Q: What does DFT (LDA) give for an Al dopant on a Si site in CrB-type ZrSi (on 1 of 12 sublattice sites) (remark: doubtful: it includes the strain energy of another functional's geometry)?
A: The substitutional energy is 0.76 eV.